Q: What does HSE give for Rb₂PtSe₂ (space group Immm) (+1.2% biaxial strain in the (100) plane)?
A: The theoretical bandgap energy is 2.02 eV.

Q: What does r²SCAN give for Al₃P₂As (space group Pmn2₁)?
A: The lowest optical-branch frequency at the BZ center (negative for an imaginary mode) is 84.46 cm^-1, the orientation-averaged phonon thermal conductivity at room temperature is 44.53 W m⁻¹ K⁻¹ and the directionally averaged lattice thermal conductivity at room temperature without isotope scattering is 44.53 W m⁻¹ K⁻¹.

Q: What does r²SCAN give for Au2HgSiSe2Te2 (space group Fmm2)?
A: The volume per atom is 28.3 Å^3/atom.

Task: estimate the r2SCAN+rVV10 result for HgSnGaF₆ (space group P3).
Answer: lowest optical-branch frequency at the BZ center (negative for an imaginary mode) -43.45 cm^-1